amorphous InGaZnO4 with 6.9 OH per nm², reaction O-H* + HfCl4 → O-HfCl3* + HCl, 1.16 nm² cell by optB88-vdW//r2SCAN+rVV10 (remark: r2SCAN+rVV10 missed its lab check on barriers; includes a rearrangement of the surface; one patch of a glass that a learned potential made; the adsorbed molecule has a nearly broken bond; the slab has a lower form) → barrier height measured from the adsorbed state 1.42 eV
a-Si$_3$N$_4$ with an areal density of 4.3 per nm² for NH$_2$ and 4.3 per nm² for NH, reaction N-H* + Mo(NtBu)2(NMe2)2 → N-Mo(NtBu)2(NMe2)* + HNMe2 (Mo(NtBu)2(NMe2)2 = bis(tert-butylimido)bis(dimethylamido)molybdenum), A = 2.33 nm² per cell by ωB97M-V//r2SCAN+rVV10 (remark: r2SCAN+rVV10 missed its lab check on barriers; its edge-sharing tetrahedra may be unusually reactive; one patch of a glass that a learned potential made; the slab has a lower form) → barrier height measured from the adsorbed state 0.79 eV, energy of the transition state with respect to the separated reactants -0.42 eV
bare molybdenum(110), reaction NH3 → NH2* + H*, A = 1.12 nm² per cell by rev-vdW-DF2//r2SCAN+rVV10 (remark: r2SCAN+rVV10 missed its lab check on barriers) → barrier height measured from the adsorbed state 0.76 eV, energy of the transition state with respect to the separated reactants -0.36 eV
pristine (110) facet of InP, reaction AsH3(g) → AsH2* + H* (dissociative adsorption; AsH2 goes to the In atom and H to the P atom) at two top atoms that surface each other across a trough (bare In and bare P), in-plane supercell area of 1.47 nm² by RPBE//r2SCAN+rVV10 (remark: r2SCAN+rVV10 missed its lab check on barriers) → intrinsic activation energy (adsorbed state to transition state) 0.33 eV, barrier height measured from the separated reactants 0.24 eV, E$_a$ (reverse) 0.44 eV
(101) surface of α-cristobalite SiO$_2$ with a single-silanol density of 4.9 nm⁻², etch step (*O)3SiBr + H2O(g) → (*O)2SiBr(OH) + *OH (H2O breaking the Si-O back bond), simulation cell of 1.63 nm² by r2SCAN+rVV10 (remark: this method missed its lab check on barriers; a lower path may exist) → barrier height ΔE‡ above the adsorbed pre-reaction complex 1.86 eV, energy of the transition state with respect to the infinitely separated reactants 1.21 eV, E$_a$ (reverse) 0.28 eV
W(110), with half a layer of O in threefold hollows (2×1), reaction aniline → NHPh* + H* (by N-H scission, with the H going to the surface's O), 1.13 nm² cell by optB88-vdW//r2SCAN+rVV10 (remark: r2SCAN+rVV10 missed its lab check on barriers) → barrier height measured from the adsorbed state 0.91 eV, energy of the transition state with respect to the separated reactants -0.40 eV
Si(001)-(2×1):H, reaction Si3H8(g) + H* → Si2H5* + SiH4(g) (exchange with a surface group; the molecule's Si atom gives one of its own H atoms to the leaving group, and takes the surface's) at a surface Ge atom next to Si, A = 2.36 nm² per surface cell by r2SCAN+rVV10 (remark: not checked against measurements) → ΔE‡ (from the adsorbed state) 1.83 eV, E$_{TS}$ − E(separated reactants) 1.40 eV, E$_a$,rev (from adsorbed products) 2.11 eV, overall reaction barrier, maximum energy rise from any state to a subsequent state, including product desorption 1.83 eV
bare Ru(0001), reaction Zr(NMe2)4 → C8H23N4Zr* + H* (by C-H scission; Zr(NMe2)4 = tetrakis(dimethylamido)zirconium), 1.01 nm² cell by rev-vdW-DF2//r2SCAN+rVV10 (remark: r2SCAN+rVV10 missed its lab check on barriers; crowded by its periodic images) → barrier height measured from the adsorbed state 0.39 eV, energy of the transition state with respect to the separated reactants -2.96 eV
H-covered AlN(0001)-2×2 with N adatoms, reaction Ga(CH3)3(g) + H* → Ga(CH3)2* + CH4(g) (exchange with a surface group; the molecule's C atom bonds to the surface group's H atom, and the rest of the molecule stays on the surface) at a surface N adatom, 1.00 nm² cell by rev-vdW-DF2//r2SCAN+rVV10 (remark: not checked against measurements; a higher saddle may lie on the way) → ΔE‡ (from the adsorbed state) 1.48 eV, E$_{TS}$ − E(separated reactants) 0.59 eV, E$_a$,rev (from adsorbed products) 1.69 eV
clean TiN(100), reaction [C2H3O2]* + Hf(NMe2)4 → NMe2* + [C2H3O2]Hf(NMe2)3* (Hf(NMe2)4 = tetrakis(dimethylamido)hafnium) at a full inhibitor layer of acetic acid (bound by AcOH → C2H3O2* + ½ H2; 5.6 per nm²), A = 1.78 nm² per cell by rev-vdW-DF2//r2SCAN+rVV10 (remark: not checked against measurements; from a constrained structure, not a true saddle; its electronic state is in doubt) → barrier height measured from the adsorbed state 3.57 eV
non-crystalline Al$_2$O$_3$ with 7.2 surface OH groups per square nanometer, reaction OH* + PhPO3H2 → C6H6O3P* + H2O (PhPO3H2 = phenylphosphonic acid), A = 1.11 nm² per cell by rev-vdW-DF2//r2SCAN+rVV10 (remark: r2SCAN+rVV10 missed its lab check on barriers; includes a surface proton's move; one patch of a glass that a learned potential made; the slab has a lower form) → barrier height measured from the adsorbed state 0.45 eV
GaP(001)-(2×2), H-covered, reaction Ga(CH3)3(g) + H* → Ga(CH3)2* + CH4(g) (exchange with a surface group; the molecule's C atom bonds to the surface group's H atom, and the rest of the molecule stays on the surface) at a surface P atom, one hydrogen atom per dimer, 1.18 nm² surface cell by rev-vdW-DF2//r2SCAN+rVV10 (remark: not checked against measurements) → ΔE‡ (from the adsorbed state) 1.06 eV, E$_{TS}$ − E(separated reactants) 0.29 eV, E$_a$,rev (from adsorbed products) 1.25 eV, overall reaction barrier, maximum energy rise from any state to a subsequent state, including product desorption 1.06 eV